DFT results

DFT (r2SCAN) gives the (312) surface plane of tetragonal Hf₂Si in I4/mcm a surface energy of 2.3 J/m2.
DFT-PBEsol predicts that the (101̄1) surface plane of trigonal TiV₃C₂As₂ in P3m1 has a surface energy of 2.1 J/m2.
DFT (r2SCAN) predicts that the (100) surface plane of orthorhombic PdAu in Pmma has a surface energy of 1.2 J/m2.
r2SCAN+rVV10 gives the (100) surface plane of tetragonal ordered Sn₀.₂₅Ge₀.₅Si₀.₂₅ in I4̄2d a surface energy of 1.1 J/m2.